DFT results

1. HCOOH adsorbed on Rh(211) precovered with 9.4 CO per nm², 1.07 nm² cell: RPBE//rev-vdW-DF2 (remark: the same calculation in rev-vdW-DF2 missed its lab check on clean surfaces) E_ads (negative if bound) 0.36 eV, change in adsorption energy relative to the clean surface (positive = weaker binding) 0.74 eV
2. Ir(MeCp)(cod) adsorbed on Ir(111) precovered with 7.4 O per nm², 1.61 nm² cell, cod: 1,5-cyclooctadiene: optB88-vdW//rev-vdW-DF2 (remark: the same calculation in rev-vdW-DF2 missed its lab check on clean surfaces; includes a transfer of charge that depends on the cell, and is probably overstated) E_ads (negative if bound) -1.52 eV
3. AlClI2 adsorbed on Al/Co-terminated CoAl(110) precovered with 6.6 Cl per nm², 0.91 nm² cell: r²SCAN+rVV10//rev-vdW-DF2 (remark: the same calculation in rev-vdW-DF2 missed its lab check on clean surfaces; the energy of spin polarization is rev-vdW-DF2's; the layer rearranges into a higher form than its reference, and a lower one may exist; the slab's lower magnetic state isn't used) E_ads (negative if bound) -1.03 eV
4. acetic acid adsorbed on β-Si3N4(0001) with 6.0 Si-H and 6.0 NH per nm², adsorbed without dissociation, 0.67/nm²: ωB97M-V//r²SCAN+rVV10 (remark: not checked against measurements) adsorption energy E_ads (negative = exothermic) -0.56 eV